DFT results

Pt5HgP in P4/mmm was studied in r²SCAN, where its formation energy equals -0.25 eV per atom.
hexagonal Nb4SiC3 in P63/mmc was studied in r²SCAN, where its formation energy equals -0.61 eV per atom.
triclinic Sr16Y7Bi8MnO48 in P-1 was studied in r2SCANh, where its formation energy equals -2.59 eV per atom.
tetragonal AgIn7Te4Se16 in I-4 was studied in r2SCAN+rVV10, where its formation energy equals -0.39 eV per atom.
When CoTiO3 (R-3) is measured, the formation enthalpy is -1207 kJ/mol (298 K). Within r²SCAN, CoTiO3 in R-3 is found to have a formation energy of -2.48 eV per atom.
monoclinic Gd2ZrO5 in C2/c was studied in r²SCAN, where its formation energy equals -3.69 eV per atom.
MgIrB in Pnma was studied in r2SCAN+rVV10, where its formation energy equals -0.38 eV per atom.
cubic ordered Mg0.25Hg0.75N in P-43m (non-spin-polarized) was studied in r2SCAN+rVV10, where its formation energy equals 1.12 eV per atom.
Within r2SCAN+U, monoclinic W17O47 in P2/m is found to have a formation energy of -2.18 eV per atom.
rhombohedral SnSbTe3 in R3m was studied in r2SCAN+rVV10, where its formation energy equals -0.17 eV per atom.
orthorhombic Pd2PtCu in Cmmm was studied in r²SCAN, where its formation energy equals -0.10 eV per atom.
Ag4TeSe in P21 was studied in r²SCAN, where its formation energy equals -0.10 eV per atom.
As measured, K2SO4 (Pnma) has a formation enthalpy of -342.66 kcal/mol (II, 298 K). K2SO4 in Pnma was studied in r²SCAN, where its formation energy equals -2.05 eV per atom.
orthorhombic CdBeS2 in Pna21 was studied in r2SCAN+rVV10, where its formation energy equals -0.99 eV per atom.
Within r2SCANh, LaBi16Sc15O48 in R3 is found to have a formation energy of -2.52 eV per atom.
Within r²SCAN, Mn2Fe(CN)6 in P-31m is found to have a formation energy of 0.01 eV per atom.
Within r²SCAN, orthorhombic FeB2 in Pnma is found to have a formation energy of -0.14 eV per atom.
Within r²SCAN, tetragonal CaCo2Si2 in I4/mmm is found to have a formation energy of -0.55 eV per atom.
Within r2SCAN+rVV10, monoclinic ZnBe2Se3 in Cc is found to have a formation energy of -0.89 eV per atom.
Within r2SCAN+rVV10, 1T-SiTe2 in P-3m1 is found to have a formation energy of 0.04 eV per atom.
hexagonal Ti2V2SiC3 in P63/mmc was studied in r²SCAN, where its formation energy equals -0.79 eV per atom.
In the lab, La6WO12 (phase not stated) shows a formation enthalpy of -6412 kJ/mol, or -3.4977 eV/atom. Within r²SCAN, rhombohedral La6WO12 in R-3 is found to have a formation energy of -3.50 eV per atom.
orthorhombic YAlC in Cmcm was studied in r²SCAN, where its formation energy equals -0.51 eV per atom.
triclinic Ti5Sn5O14 in P1 was studied in r2SCAN+U+rVV10, where its formation energy equals -2.36 eV per atom.